rev-vdW-DF2 run on O adsorbed on Ta(110), 1.6 O atoms/nm², most stable site finished: largest displacement of a host atom = 0.21 Å, strain energy of the host lattice = 0.21 eV